Compound	Symmetry	Case	Functional	Remark	Result
Ge4SeS3	P-1	Ga on Ge's site, an ordered alloy, on the 2i site with 3 S neighbours at a mean 2.44 Å, in the growth that favours it most, with chemical potentials relative to the elements of -1.14 eV for Ga and 0 eV for Ge	r2SCAN+rVV10 with HSE06 band edges	not checked against measurements	ΔEf(q = +1) with the Fermi energy at the VBM 0.88 eV; ΔEf(q = 0) with the Fermi energy at the VBM 1.15 eV; ΔEf(q = -1) with the Fermi energy at the VBM 1.69 eV; defect formation energy E^f for a mid-gap Fermi level 0.88 eV
Al2SbAs	#115	Na_Al center, ordered phase of the alloy, optimal growth conditions for incorporation, chemical potentials of -0.88 eV (Na) and -0.48 eV (Al) relative to their elemental references	r2SCAN+rVV10 with HSE06 band edges	not checked against measurements	ΔEf(q = -2) with the Fermi energy at the VBM 3.83 eV
HfSiO4	I41/amd	Gd on Si's site, with the pure elements as reservoirs	DFT-HSE06	the guest's 4f shell is frozen; not checked against measurements	ΔEf(q = -1) with the Fermi energy at the VBM 7.25 eV
MgZnSe2	P-4m2	Pt on Zn's site, an ordered alloy, in the growth that favours it most, with chemical potentials relative to the elements of -0.2 eV for Pt and -1.09 eV for Zn	r2SCAN+rVV10 with HSE06 band edges	not checked against measurements	ΔEf(q = +2) with the Fermi energy at the VBM 1.34 eV; ΔEf(q = +1) with the Fermi energy at the VBM 1.37 eV; ΔEf(q = 0) with the Fermi energy at the VBM 2.17 eV; ΔEf(q = -1) with the Fermi energy at the VBM 3.96 eV; ΔEf(q = -2) with the Fermi energy at the VBM 6.39 eV; defect formation energy E^f for a mid-gap Fermi level 2.17 eV
β-Ga2O3	C2/m	As on O's site, on the 4i site with 3 Ga neighbours at a mean 1.87 Å, in the growth that favours it most, with chemical potentials relative to the elements of 0 eV for As and -2.88 eV for O	r2SCAN with HSE06 band edges	an unsure finite-size correction; not checked against measurements	ΔEf(q = +7) with the Fermi energy at the VBM -7.49 eV
monoclinic As2Se3	#14	Ag_i center, under the most favourable growth conditions for the dopant, Δμ_Ag = -0.11 eV relative to the elemental phase	r2SCAN+rVV10 with HSE06 band edges	a lower state may be missing; the defect may not keep this charge in a larger cell; not checked against measurements	ΔEf(q = +3) with the Fermi energy at the VBM 0.19 eV
Si2CN4	Aea2	vanadium (V, which isn't a vacancy) on C's site, with chemical potentials relative to the elements of -2.71 eV for V and 0 eV for C	r2SCAN with HSE06 band edges	the host itself is unstable; the chemical potentials are unsure; not converged with the cell's size; an unsure finite-size correction; not checked against measurements	ΔEf(q = -3) with the Fermi energy at the VBM 16.86 eV; ΔEf(q = -4) with the Fermi energy at the VBM 22.84 eV; ΔEf(q = -5) with the Fermi energy at the VBM 29.00 eV
Zn4SeS3	#215	C_Se center, ordered alloy, chemical potentials referenced to the elemental phases	DFT-HSE06	not checked against measurements	ΔEf(q = -1) with the Fermi energy at the VBM 7.18 eV; ΔEf(q = -2) with the Fermi energy at the VBM 8.95 eV
Mg3CdTe4	#215	Li_Mg center, ordered phase of the alloy, optimal growth conditions for incorporation, chemical potentials of -1.72 eV (Li) and -1.96 eV (Mg) relative to their elemental references	r2SCAN+rVV10 with HSE06 band edges	not checked against measurements	ΔEf(q = +1) with the Fermi energy at the VBM 1.01 eV; ΔEf(q = -1) with the Fermi energy at the VBM 1.65 eV; defect formation energy E^f for a mid-gap Fermi level 0.28 eV
sphalerite (ZnS)	-	Re_Zn center, growth conditions Δμ_Re = 0 eV and Δμ_Zn = 0 eV, measured from the elemental solids or gases	r2SCAN with HSE06 band edges	an unsure finite-size correction; not checked against measurements	ΔEf(q = +3) with the Fermi energy at the VBM 1.43 eV
luzonite Ga3AlAs4	#215	Na_Al center, ordered phase of the alloy, optimal growth conditions for incorporation, chemical potentials of -0.85 eV (Na) and -1.07 eV (Al) relative to their elemental references	r2SCAN with HSE06 band edges	the defect may not keep this charge in a larger cell; not checked against measurements	ΔEf(q = +2) with the Fermi energy at the VBM 3.70 eV
trigonal LiNbO3	-	Ti_Nb center, optimal growth conditions for doping, Ti at -7.8 eV and Nb at -7.61 eV on a chemical-potential scale where the pure elements are 0	r2SCAN with HSE06 band edges	not checked against measurements	ΔEf(q = +3) with the Fermi energy at the VBM -1.82 eV; ΔEf(q = -1) with the Fermi energy at the VBM 3.07 eV
cristobalite-like GeSe2	#122	Pt_Ge center, optimal growth conditions for doping, Pt at -1.09 eV and Ge at -0.67 eV on a chemical-potential scale where the pure elements are 0	r2SCAN+rVV10 with HSE06 band edges	an unsure finite-size correction; not checked against measurements	ΔEf(q = -4) with the Fermi energy at the VBM 9.49 eV
α-quartz GeO2	#152	As_O center, optimal growth conditions for doping, As at -0.07 eV and O at -2.62 eV on a chemical-potential scale where the pure elements are 0	r2SCAN with HSE06 band edges	an unsure finite-size correction; not checked against measurements	ΔEf(q = +6) with the Fermi energy at the VBM -7.62 eV
stibnite Sb2S3	#62	Na_Sb center, 4c Wyckoff site, 6 S neighbors at an average of 2.84 Å, chemical potentials referenced to the elemental phases (Δμi = 0)	DFT-HSE06	not checked against measurements	ΔEf(q = +2) with the Fermi energy at the VBM -1.50 eV
monoclinic ZrO2	-	La_Zr center, optimal growth conditions for doping, La at -8 eV and Zr at -9.04 eV on a chemical-potential scale where the pure elements are 0	r2SCAN with HSE06 band edges	not checked against measurements	ΔEf(q = +1) with the Fermi energy at the VBM 1.86 eV